| Formula | Case | Method | Remark | Result |
|---|---|---|---|---|
| interstitial H at the coincidence interface of C54 TiSi2(001) with two sheets of graphene | most stable interstitial site, one solute atom per 0.59 nm², matched at 1:4 surface cells, rotated by 0.1°, graphene strained by -2.8% and -3.4%, with a the shortest axis and c the longest | r2SCAN+rVV10 | not checked against measurements; an idealized interface, with no sites tried inside the graphene | segregation energy from an interstitial site in bulk TiSi2 (negative if bound) -0.75 eV |
| interstitial F at the coincidence interface of C54 TiSi2(001) with bcc Ta(110) | one solute atom per 1.18 nm², matched at 6:15 surface cells, rotated by 10.7°, Ta strained by 1.6% and 0.2%, with a the shortest axis and c the longest | PBEsol | not checked against measurements; an idealized interface, with no sites tried inside the Ta | segregation energy from an interstitial site in bulk TiSi2 (negative if bound) (most stable site) -1.87 eV |
| interstitial B at the coincidence interface of C54 TiSi2(001) with Si-terminated 3C-SiC(111) | one solute in every 0.59 nm², 3:7 surface cells coincident, 10.7° twist, SiC lattice strained by 1.6% and 1%, axes ordered from a (shortest) to c (longest) | r2SCAN | not checked against measurements; an idealized interface, with no sites tried inside the SiC | segregation energy from an interstitial site in bulk TiSi2 (negative if bound) (most stable site) -0.30 eV |
| interstitial F at the (101) twin boundary in C54 TiSi2 | one solute atom per 0.80 nm², with a the shortest axis and c the longest | r2SCAN | not checked against measurements | segregation energy from an interstitial site in bulk TiSi2 (negative if bound) (most stable site) -0.33 eV |
| interstitial N at the metastable form of the coincidence interface of C54 TiSi2(001) with N-terminated TiN(111) | most stable interstitial site, one solute atom per 1.38 nm², matched at 7:19 surface cells, rotated by 4.2°, TiN strained by -3.1% and -3.6%, with a the shortest axis and c the longest | r2SCAN | not checked against measurements; an idealized interface, with no sites tried inside the TiN; the clean interface may be only metastable | segregation energy from an interstitial site in bulk TiSi2 (negative if bound) -1.80 eV |